[r2SCAN ΔSCF on r2SCAN+rVV10 geometries] pristine (001) facet of m-HfO₂, surface Hf atom (bonded to 6 O, and to F of the adsorbate; 1.2 Å below the adsorbate-free surface's top heavy atom) beside reacted XeF2 (split into Xe (on Hf) and 2 × F (on Hf)), surface coverage 0.95 nm⁻² (remark: its lab check passed, but had no case like this; the surface is metastable, as it has a lower form; other products may be lower; less sure for a transition metal in a compound): Hf 4f7/2 chemical shift referenced to the substrate's own Hf 4f7/2 line = -0.01 eV, Hf 4f7/2 BE shift from the substrate line (initial-state part only) = -0.21 eV, final-state component of the Hf 4f7/2 CLS (referenced to the substrate line) = 0.20 eV